Calculated properties

AgPbInS$_3$ in Cm; DFT (r2SCAN); mean distance from the Pb site to its 4 nearest neighbours 2.858 Å
monoclinic MgPb3SSeTe2 in Pm, #6; DFT (r2SCAN); mean distance from the Pb site to its 4 nearest neighbours 3.067 Å
Sr$_2$Ca$_2$Pb$_2$P$_2$BiSb in Cm; hybrid DFT (HSE06); mean distance from the Pb site to its 4 nearest neighbours 3.034 Å